Calculated properties

Crystal, Case, Method, Remark, Result
reaction Ni(tmeda)Cl2* → NiCl2* + tmeda* on Al-terminated NiAl(100), tmeda: tetramethylethylenediamine, r2SCAN+rVV10//rev-vdW-DF2, "the same calculation in rev-vdW-DF2 missed its lab check; may be bound too weakly, as this method favours another spin; the barrier may be far too high, as the path may not begin at the reactant's lowest pose; it probably has a faster way to split; only an estimate, as no saddle converged", "ETS − EIS, with the adsorbed reactant as initial state 1.28 eV; apparent activation barrier, referenced to the gas-phase reactant -3.57 eV"
reaction cyclo[C(CH3)(NCH3)N(CH3)Si]* → SiC(CH3)(NCH3)2* on Ni/Si-terminated NiSi(010) (axes b < a < c), -, RPBE//rev-vdW-DF2, "a bond is so stretched that an adsorbate may be little more than its pieces; the barrier may be far too high, as the path may not begin at the reactant's lowest pose", "ETS − EIS, with the adsorbed reactant as initial state 0.74 eV"
"Si2H6(ads) → SiH3SiH2(ads) + H(ads) on NiSi2(111) (Si termination, Cl precoverage 9.5 nm⁻²)", 1.15 nm² surface supercell, r2SCAN+rVV10//rev-vdW-DF2, "the same calculation in rev-vdW-DF2 missed its lab check on clean surfaces' barriers; the surface itself rearranges; the layer rearranges into a higher form than its reference, and a lower one may exist", "ETS − EIS, with the adsorbed reactant as initial state 1.63 eV; reverse reaction barrier with respect to separately adsorbed products 1.09 eV; apparent activation barrier, referenced to the gas-phase reactant 1.38 eV"
the reaction IrCl3* → IrCl2* + Cl* on Ir(111) precovered with 4.8 C2H5 per nm², 1.03 nm² cell, rev-vdW-DF2, "this method missed its lab check on clean surfaces' barriers; the layer rearranges into a higher form than its reference, and a lower one may exist", "ETS − EIS, with the adsorbed reactant as initial state 0.35 eV; apparent activation barrier, referenced to the gas-phase reactant -3.32 eV; ΔΔE_TS (covered − clean, each vs. gas phase) 1.01 eV"
the reaction HfCp(NH)* → Hf(NH)* + (Cp)* on Hf/N-terminated HfN(100), -, rev-vdW-DF2, this method missed its lab check, "ETS − EIS, with the adsorbed reactant as initial state 1.59 eV"
surface reaction SiH3SiH_ads → SiH3_ads + SiH_ads at the Co/Si-terminated (110) surface of CoSi2, -, RPBE//rev-vdW-DF2, "the barrier may be far too high, as the path may not begin at the reactant's lowest pose", "ETS − EIS, with the adsorbed reactant as initial state 0.90 eV"
the reaction Al(N(CH3)2)(hfac)* → Al(hfac)* + N(CH3)2* on Al/Cu-terminated θ-CuAl2(101), hfac: hexafluoroacetylacetonate, optB88-vdW//rev-vdW-DF2, the same calculation in rev-vdW-DF2 missed its lab check, "ETS − EIS, with the adsorbed reactant as initial state 1.06 eV"
the reaction Ru(CH2CHCHCH2)(PhEt)* → Ru(PhEt)* + CH2CHCHCH2* on Ru(0001) precovered with 0.6 PhEt per nm², "1.59 nm² cell, PhEt: ethylbenzene", r2SCAN+rVV10//rev-vdW-DF2, "the same calculation in rev-vdW-DF2 missed its lab check on clean surfaces' barriers; a bond is so stretched that an adsorbate may be little more than its pieces; the barrier may be far too high, as the path may not begin at the reactant's lowest pose; DFT didn't follow the whole path", "ETS − EIS, with the adsorbed reactant as initial state 0.77 eV"
elementary step CHC(O)CCHCHC* + * → CCHCHCCO* + CH* on Pt(111), -, r2SCAN+rVV10//rev-vdW-DF2, the same calculation in rev-vdW-DF2 missed its lab check, "ETS − EIS, with the adsorbed reactant as initial state 0.96 eV"
SiF2N(CH3)2(ads) → SiFN(CH3)2(ads) + F(ads) on tetragonal MoSi2(110) (Mo/Si termination), -, r2SCAN+rVV10//rev-vdW-DF2, the same calculation in rev-vdW-DF2 missed its lab check, "ETS − EIS, with the adsorbed reactant as initial state 1.24 eV"
reaction MoCp2Cl* → MoCp2* + Cl* on Mo(110), -, RPBE//rev-vdW-DF2, "an adsorbate's ring lies on the surface, and has nearly left its metal", "ETS − EIS, with the adsorbed reactant as initial state 0.05 eV"
elementary step Rh(PF3)2* + * → Rh(PF3)* + PF3* on Rh(100), -, RPBE//rev-vdW-DF2, a ligand is bound by another atom than usual; an earlier saddle may be higher; the top lies below the separated reactants or products, "ETS − EIS, with the adsorbed reactant as initial state -0.16 eV"
the reaction CoCp2* → Co(cyclo[CCHCHCHCH])(Cp)* + H* on Co/Si-terminated CoSi(100) precovered with 10.2 H per nm², 1.56 nm² cell, r2SCAN+rVV10//rev-vdW-DF2, "the same calculation in rev-vdW-DF2 missed its lab check on clean surfaces' barriers; the energy of spin polarization is rev-vdW-DF2's; includes a transfer of charge that depends on the cell, and is probably overstated; the slab's lower magnetic state isn't used", "ETS − EIS, with the adsorbed reactant as initial state 0.39 eV"
reaction TaH2Cp2* → TaHCp2* + H* on N-terminated ε-TaN(10-11), -, RPBE//rev-vdW-DF2, "an adsorbate's ring lies on the surface, and has nearly left its metal", "ETS − EIS, with the adsorbed reactant as initial state 0.24 eV"
"AlHCl* → AlCl* + H* on D0₂₃-ZrAl3(110), Al-terminated", -, optB88-vdW//rev-vdW-DF2, the same calculation in rev-vdW-DF2 missed its lab check, "ETS − EIS, with the adsorbed reactant as initial state 0.28 eV"
"Al(CH3CH(CH2)CH3)2(EtCp)* → Al(CH3CH(CH2)CH3)2* + (EtCp)* over RuAl(110), Al/Ru termination", -, optB88-vdW//rev-vdW-DF2, "the same calculation in rev-vdW-DF2 missed its lab check; an adsorbate's ring lies on the surface, and has nearly left its metal", "ETS − EIS, with the adsorbed reactant as initial state 0.22 eV"
the reaction SiH3F* → SiH3* + F* on Si/Ti-terminated Ti5Si3(0001), -, RPBE//rev-vdW-DF2, the program warned about an electronic state; it probably has a faster way to split, "ETS − EIS, with the adsorbed reactant as initial state 0.39 eV; apparent activation barrier, referenced to the gas-phase reactant -1.42 eV"
reaction Ti(CH3)2(Cp)* → Ti(CH3)2* + (Cp)* on Si/Ti-terminated C54-TiSi2(131) (axes a < b < c), -, r2SCAN+rVV10//rev-vdW-DF2, the same calculation in rev-vdW-DF2 missed its lab check; a much lower path may exist; DFT didn't follow the whole path, "ETS − EIS, with the adsorbed reactant as initial state 1.45 eV"
"surface reaction SiH3CH3* → SiH2CH3* + H* over MnP-structured RhSi(011), Si-terminated, axes b < a < c, with a preadsorbed Rh density of 20.2 per nm²", 1.58 nm² surface supercell, RPBE//rev-vdW-DF2, it may split as it lands; the saddle has no imaginary mode on a rigid slab; the saddle is mainly another motion than the bond's breaking; further bonds break past the saddle, "ETS − EIS, with the adsorbed reactant as initial state 0.07 eV"
the reaction CuCl* → Cu* + Cl* on Al/Cu-terminated η2-CuAl(001) (axes b < c < a), -, optB88-vdW//rev-vdW-DF2, the same calculation in rev-vdW-DF2 missed its lab check, "ETS − EIS, with the adsorbed reactant as initial state 0.39 eV; apparent activation barrier, referenced to the gas-phase reactant -3.17 eV"